DFT results

V_O with added N near the a-La2O3/a-SiO2 interface, 0.5 Å into the amorphous La2O3 from interface 1 by hybrid DFT (HSE06) (remark: one site in one model; a nearby site is lower; a lower state of another sort isn't counted; a lower structure may be missing; includes a wider rearrangement of the stack; not checked against measurements) -> binding energy (positive if bound) relative to a free N atom (charge +2 before and after) 5.62 eV
V_O with added N near the a-HfO2/a-InGaZn4O7 interface, 2.7 Å into the amorphous InGaZn4O7 from interface 1 by DFT (r2SCAN) (remark: one site in one model; includes a wider rearrangement of the stack; a lower state of another sort isn't counted; a lower structure may be missing; the passivant doesn't stay bonded at the defect; an unsure charge correction; its depth differs with its charge; not checked against measurements) -> binding energy (positive if bound) relative to a free N atom (Fermi level at the VBM of amorphous InGaZn4O7) 6.03 eV, binding energy (positive if bound) relative to a free N atom (Fermi level at mid-gap of amorphous InGaZn4O7) 4.05 eV
an O vacancy with added N near the interface of monoclinic HfO2(001) on amorphous SiO2, 2.5 Å into the monoclinic HfO2 from interface 1 by DFT (r2SCAN) (remark: one site in one model; not checked against measurements) -> binding energy (positive if bound) relative to a free N atom (charge +2 before and after) 2.25 eV, binding energy (positive if bound) relative to a free N atom (charge +1 before and after) 3.93 eV, binding energy (positive if bound) relative to a free N atom (charge 0 before and after) 5.71 eV, binding energy (positive if bound) relative to a free N atom (charge -1 before and after) 9.18 eV, binding energy (positive if bound) relative to a free N atom (Fermi level at mid-gap of monoclinic HfO2) 6.24 eV, binding energy (positive if bound) relative to a free N atom (Fermi level at the CBM of monoclinic HfO2) 9.18 eV
V_O with added N near the a-Al2O3/a-InGa3Zn2O8 interface, 0.3 Å into the amorphous InGa3Zn2O8 from interface 1 by hybrid DFT (HSE06) (remark: one site in one model; includes a wider rearrangement of the stack; a lower structure may be missing; the passivant doesn't stay bonded at the defect; a nearby site is lower; a lower state of another sort isn't counted; an unsure charge correction; its depth differs with its charge; not checked against measurements) -> binding energy (positive if bound) relative to a free N atom (Fermi level at the VBM of amorphous InGa3Zn2O8) 6.02 eV